First-principles data

fluorinated α-phase Al₂O₃(0001) with 15.3 F per square nanometre, ligand transfer F* + B(CH3)3 → CH3* + BF(CH3)2, which hands CH3 to a top Al atom (originally bonded to 3 O and 3 F), simulation cell with a 1.37 nm² cross-section parallel to the surface | rev-vdW-DF2//r2SCAN+rVV10 (remark: r2SCAN+rVV10 missed its lab check on barriers; a surface atom is also pulled from its site; the product has a lower form) | overall barrier height with desorption, max(E_j − E_i) for state j after state i: 2.59 eV
N diffusion into the Rh(100) surface, 10.4 nitrogen adatoms per square nanometer (6 per cell), all left on the surface but the most weakly bound, which moves from its best buried site no deeper than 2.15 Å to its best site 2.15 to 4.3 Å deep | rev-vdW-DF2 (remark: not checked against measurements; a whole plane shifted sideways, so it may depend on the slab's size; metastable, as a structure with one of the layer's atoms under the surface lies lower) | overall ΔE‡ (no ZPE correction): 0.81 eV | zero-point energy correction to the barrier: -0.03 eV | preexponential factor A at 300 °C: 8.2e+12 s⁻¹
O out-diffusion at the Ni-terminated δ-Ni₂Si(100) surface, cell axes with b < a < c, 1.9 O/nm², from the most stable site within the top 2.15 Å out to the most stable site on the surface | RPBE on rescaled rev-vdW-DF2 geometries (remark: not checked against measurements; a whole plane shifted sideways, so it may depend on the slab's size) | overall ΔE‡ (no ZPE correction): 0.24 eV
diffusion of subsurface F toward the Al-terminated θ-CuAl₂(001) surface, 1.4 F/nm², most stable site at 2.15–5 Å depth → most stable site at depth ≤ 2.15 Å | r2SCAN+rVV10 on rescaled rev-vdW-DF2 geometries (remark: not checked against measurements) | overall ΔE‡ (no ZPE correction): 0.68 eV